First-principles data

r²SCAN and r²SCAN+rVV10 predicts that cesium silver titanium sulfide (Cs2Ag2TiS4) in P4_2/mcm has a highest polar longitudinal optical phonon frequency of 431 cm⁻¹.
r²SCAN gives tungsten trioxide in P2_1/c a frequency of the most intense Raman mode of 61 cm⁻¹, a Raman peak area percent (strongest line) of 16, a Raman scattering efficiency S of the strongest mode of 3900 ×10⁻⁹ per cm per sr, a Raman efficiency (total) of 24000 ×10⁻⁹ per cm per sr and a ⟨ε∞⟩ of 5.35. In the lab, WO3 (phase not stated) shows an electronic permittivity of 5 (298 K, evaporated film).